Compound, Case, Method, Remark, C 1s core-level shift (CLS) referenced to C bonded to 3 H and N in a free Zr(NMeEt)4 molecule [eV]
a-SiO2 functionalized with OH at 4.1 groups/nm², "C atom (in a molecule with no bond to the surface; bonded to 3 H and N; one of 4 alike) of intact adsorbed Zr(NEtMe)4, surface concentration Γ = 0.69 nm⁻²", HSE06 ΔSCF on r2SCAN+rVV10 geometries, "not checked against measurements; one small patch, and a learned potential made the glass; the surface is metastable, as it has a lower form; at best metastable, as a reacted form is lower", 0.14